| Compound | Symmetry | Case | Theory | Remark | Result |
|---|---|---|---|---|---|
| Cu$_{49}$TcGe$_6$ (001) surface | Pmm2, orthorhombic | - | r2SCAN | on the TcCu4Ge2 side of (001), with the saddle 0.11 eV below the gas | r2SCAN E$_{act}$ for surface dissociation of H$_2$O (gas-phase initial state) 0.00 eV |
| Au$_6$Hf$_{11}$N$_6$ (001) surface | Pmmn, orthorhombic | - | r2SCAN | on (001), next to Au | r2SCAN E$_{act}$ for surface dissociation of H$_2$O (gas-phase initial state) 1.16 eV; r2SCAN H$_2$O* dissociation barrier 1.53 eV; H$_2$O dissociation TS energy (r2SCAN) 1.16 eV; r2SCAN energy of H$_2$O fragments coadsorbed on neighboring sites 0.60 eV |
| Hg$_5$Rh$_{12}$Sc$_9$ (010) surface | Cmmm, orthorhombic | - | r2SCAN | on (010), O nearest to Hg, H to Rh | r2SCAN E$_{act}$ for surface dissociation of H$_2$O (gas-phase initial state) 1.58 eV; r2SCAN H$_2$O* dissociation barrier 1.74 eV; H$_2$O dissociation TS energy (r2SCAN) 1.58 eV |
| In$_2$Hf$_3$N$_2$ (0001) surface | R$\bar{3}$m, rhombohedral | - | r2SCAN | on (0001), next to In | r2SCAN E$_{act}$ for surface dissociation of H$_2$O (gas-phase initial state) 0.80 eV; r2SCAN H$_2$O* dissociation barrier 1.07 eV; H$_2$O dissociation TS energy (r2SCAN) 0.8 eV; r2SCAN energy of H$_2$O fragments coadsorbed on neighboring sites 0.02 eV |
| HgVTaC (0001) surface | P$\bar{3}$m1, trigonal | - | r2SCAN | on (0001), next to Hg | r2SCAN E$_{act}$ for surface dissociation of H$_2$O (gas-phase initial state) 1.60 eV; r2SCAN H$_2$O* dissociation barrier 1.81 eV; H$_2$O dissociation TS energy (r2SCAN) 1.60 eV; r2SCAN energy of H$_2$O fragments coadsorbed on neighboring sites 0.96 eV |
| Pt$_{42}$Ni$_5$Ca (0001) surface | P$\bar{6}$m2, hexagonal | - | r2SCAN | on the CaPt3 side of (0001), with the saddle 0.28 eV below the gas | r2SCAN E$_{act}$ for surface dissociation of H$_2$O (gas-phase initial state) 0.00 eV |
| hexagonal La2O3 | P-3m1 | (01-11) surface | r2SCAN | on (01−11), with the saddle 0.72 eV below the gas | r2SCAN E$_{act}$ for surface dissociation of H$_2$O (gas-phase initial state) 0.00 eV |
| RhSc$_2$Y (100) surface | Pnma, orthorhombic | - | r2SCAN | on (100), with the saddle 0.76 eV below the gas | r2SCAN E$_{act}$ for surface dissociation of H$_2$O (gas-phase initial state) 0.00 eV |
| La$_2$SrSb$_5$Se$_4$S$_8$ (100) surface | P1, triclinic | - | r2SCAN | on the S side of (100), with the saddle 0.09 eV below the gas | r2SCAN E$_{act}$ for surface dissociation of H$_2$O (gas-phase initial state) 0.00 eV |
| Os$_2$LaLi$_2$O$_7$ (100) surface | Cmc2$_1$, orthorhombic | - | r2SCAN | on (100), with the saddle 0.68 eV below the gas | r2SCAN E$_{act}$ for surface dissociation of H$_2$O (gas-phase initial state) 0.00 eV |
| Ni$_{18}$Fe$_3$Li$_2$B$_6$ (0001) surface | R$\bar{3}$m, rhombohedral | - | r2SCAN | on the FeNi6 side of (0001), with the saddle 0.25 eV below the gas | r2SCAN E$_{act}$ for surface dissociation of H$_2$O (gas-phase initial state) 0.00 eV |
| Rh$_3$Si (101) surface | I4/mcm, tetragonal | - | r2SCAN | on (101), next to Rh | r2SCAN E$_{act}$ for surface dissociation of H$_2$O (gas-phase initial state) 0.34 eV; r2SCAN H$_2$O* dissociation barrier 0.89 eV; H$_2$O dissociation TS energy (r2SCAN) 0.34 eV; r2SCAN energy of H$_2$O fragments coadsorbed on neighboring sites -0.59 eV |